Computed values

[vdW-DF3-opt1] Zn2Ca3Ge4 (010) (C2/m, No. 12), 8.4 Å thin film: average DOS within approximately ±0.2 eV of the Fermi level = 0.355 states/eV per atom
[HISS] W2TaS4Se2 (Cm, No. 8), freestanding sheet, layer count 1: average DOS within approximately ±0.2 eV of the Fermi level = 0.232 states/eV per atom
[BLYP] Ga2Zn2Ag7 (010) (Imm2, No. 44), 11.7 Å thin film: average DOS within approximately ±0.2 eV of the Fermi level = 0.283 states/eV per atom
[SOGGA] IrTi2Ge2 (100) (P4/mnc, No. 128), 6.4 Å thin film: average DOS within approximately ±0.2 eV of the Fermi level = 0.691 states/eV per atom
[DFT (LDA)] PtTaSe3Te (Cm, No. 8), freestanding sheet, 4 layers thick: average DOS within approximately ±0.2 eV of the Fermi level = 0.560 states/eV per atom
[DFT-HSE06] Ba3MgAg2 (P4/mmm), (110) surface, 11.4 Å film: average DOS within approximately ±0.2 eV of the Fermi level = 0.961 states/eV per atom
[v2-sregTM] half-Heusler BiPdYb (110), 11.7 Å thin film (remark: doubtful): average DOS within approximately ±0.2 eV of the Fermi level = 0.689 states/eV per atom
[r2SCAN+rVV10] CoCrV4 (P4/mmm, No. 123): average DOS within approximately ±0.2 eV of the Fermi level = 0.838 states/eV per atom
[vdW-DF-C09] Co4LaCaP4 (P4/mmm, No. 123): average DOS within approximately ±0.2 eV of the Fermi level = 0.656 states/eV per atom, spin polarisation of the electronic states near the Fermi level = 11.81 %, largest atomic spin magnetic moment = 0.495 μB
[DFT-HSE06] Sn3PtIr2La3 (P-62m, No. 189): average DOS within approximately ±0.2 eV of the Fermi level = 0.385 states/eV per atom
[rMS-RPBEl] NbTa4 (I4/m, No. 87): average DOS within approximately ±0.2 eV of the Fermi level = 1.367 states/eV per atom
[AM05] HfIn2 (Cmmm), (010) surface, 20.2 Å film: average DOS within approximately ±0.2 eV of the Fermi level = 0.386 states/eV per atom